DFT results

transition-state theory on rev-vdW-DF2//r²SCAN+rVV10 (no better than guessing on published processes) gives the initial uptake of tricarbonyl(cycloheptatriene)molybdenum after the inhibitor ethanol (100 Pa; a full layer wherever it stays) on clean Mo(110) vs. a-Si3N4 bearing 4.3 NH2/nm² and 4.3 NH/nm² (precursor pressure at the surface 10 Pa) (remark: this method missed its lab check on sticking probabilities; first steps on ideal surfaces, not a film's selectivity; one patch of a glass that a learned potential made; the slab has a lower form; this approach missed its lab check on selectivity; uptake on Mo(110) is rough; uptake on Si3N4 is rough) a log10 of the ratio of the uptake rate on Mo(110) to that on Si3N4 at 150 °C of -10.9, a log10 of the ratio of the uptake rate on Mo(110) to that on Si3N4 at 250 °C of -9.2 and a log10 of the ratio of the uptake rate on Mo(110) to that on Si3N4 at 350 °C of -8.1.